Calculations on the reaction As-As + H2O → As-OH + H-As of one molecule with one As-As bond in amorphous As2Se3 (at one 2.48 Å bond picked as typical, with the attacked As bonded to 2 Se and 1 As, and the leaving As to 2 Se and 1 As at angles of 87° and 88° to the bond, in the product) with r2SCAN+rVV10 (remark: a learned potential made the glass) yield a distance from the attacked As to the leaving As of 3.70 Å, a distance from the attacked As to the molecule's O of 1.82 Å, a distance from the molecule's O to the transferred H of 4.53 Å and a distance from the leaving As to the transferred H of 1.54 Å.